Simulation summary

At the DFT-r2SCAN level, modderite (cobalt monoarsenide) shows a density of states within about 0.2 eV of the Fermi level of 0.561 states/eV per atom. At the DFT-PBEsol level, NiCuZn₂ (Pmmm) (ε_biax = +2.4% in the (010) plane) shows a density of states within about 0.2 eV of the Fermi level of 0.413 states/eV per atom and a mean Fermi velocity of 6.659 10⁵ m/s. At the WC level, β-calcium metal shows a density of states within about 0.2 eV of the Fermi level of 1.553 states/eV per atom and a mean Fermi velocity of 3.022 10⁵ m/s. At the DFT-PBEsol level, distrontium nitride (Sr₂N) (R-3m) ([0001] axis strained uniaxially by +1%) shows a density of states within about 0.2 eV of the Fermi level of 0.321 states/eV per atom, a mean Fermi velocity of 4.659 10⁵ m/s, an energy relative to the unstrained cell of 0.344 meV/atom and a uniaxial stress, positive in tension of 0.431 GPa. At the WC+SOC level, Li₂AgSn (Fm-3m) shows a density of states within about 0.2 eV of the Fermi level of 0.291 states/eV per atom and a mean Fermi velocity of 10.46 10⁵ m/s. At the revTPSS level, Bi₂RuFeO₆ (Cm) shows a density of states within about 0.2 eV of the Fermi level of 0.438 states/eV per atom, a spin polarisation near the Fermi level of -80.88 % and a largest spin moment on one atom of 3.809 μB. At the TPSS level, SnWSe4 (P2/m) shows a density of states within about 0.2 eV of the Fermi level of 0.379 states/eV per atom. At the DFT (LDA) level, SbNbP₂Cl₂ (P-6m2) (1 GPa) shows a density of states within about 0.2 eV of the Fermi level of 0.508 states/eV per atom. At the DFT (LDA) level, LiCu₂P₂ (I4/mmm) shows a density of states within about 0.2 eV of the Fermi level of 0.182 states/eV per atom. According to DFT-PBE, TlHg3 (Pm-3m) has a density of states within about 0.2 eV of the Fermi level of 0.291 states/eV per atom. According to DFT-PBEsol, Fe₂Co₄CdSi (R-3m) (remark: doubtful) has a density of states within about 0.2 eV of the Fermi level of 0.358 states/eV per atom and a spin polarisation near the Fermi level of 27.04 %. At the r2SCAN+rVV10 level, CdSnO₂ (P4/nmm) (same cell size and shape as MgSnO₂) shows a density of states within about 0.2 eV of the Fermi level of 0.165 states/eV per atom. At the DFT-PBE level, W₃Mo (P2/m) ([100] axis strained uniaxially by -0.75%) shows a density of states within about 0.2 eV of the Fermi level of 0.494 states/eV per atom. At the PBE+D3(BJ) level, AuSbPI (Pmc2₁) (1 GPa) shows a density of states within about 0.2 eV of the Fermi level of 0.492 states/eV per atom. At the DFT-r2SCAN level, InSn (Cmme) shows a density of states within about 0.2 eV of the Fermi level of 0.454 states/eV per atom and a mean Fermi velocity of 10.74 10⁵ m/s. According to DFT (LDA), CoMnO₃ (R-3) (remark: not the ground state) has a density of states within about 0.2 eV of the Fermi level of 0.681 states/eV per atom, a spin polarisation near the Fermi level of -81.91 % and a largest spin moment on one atom of 2.909 μB. At the PW91 level, titanium(III) nitride (TiN) (Fm-3m) (same cell size and shape as HfN) shows a density of states within about 0.2 eV of the Fermi level of 0.554 states/eV per atom and a mean Fermi velocity of 5.697 10⁵ m/s. At the rev-vdW-DF2 level, NbSiC₂ (P-3m1) shows a density of states within about 0.2 eV of the Fermi level of 0.196 states/eV per atom. At the vdW-DF level, Sr2CuO4 (I4/mmm) (remark: doubtful) shows a density of states within about 0.2 eV of the Fermi level of 0.594 states/eV per atom. According to DFT-PBE, Sc₃Y₂N₅ (I4/mmm) (same cell size and shape as Sc₃In₂N₅) has a density of states within about 0.2 eV of the Fermi level of 0.028 states/eV per atom. According to DFT-r2SCAN, Sb2GaAs3 (P3m1) (on the lattice of In2GaAs3) has a density of states within about 0.2 eV of the Fermi level of 0.373 states/eV per atom. At the r2SCAN+rVV10 level, ZrMoSTe₃ (P3m1) (remark: doubtful) shows a density of states within about 0.2 eV of the Fermi level of 0.251 states/eV per atom. At the DFT (LDA) level, an atomically thin sheet of HfVSe₄ (ε_biax = +2% in plane) shows a density of states within about 0.2 eV of the Fermi level of 0.551 states/eV per atom, a spin polarisation near the Fermi level of 77.61 % and a largest spin moment on one atom of 1.044 μB. As measured, MnSi (P213) has an ordered moment of 0.4 μB (B20, for Mn, approximate, helical ordered state). At the DFT-PBE level, B20 manganese silicide (P2₁3) shows a density of states within about 0.2 eV of the Fermi level of 0.610 states/eV per atom, a spin polarisation near the Fermi level of -54.07 % and a largest spin moment on one atom of 1.039 μB.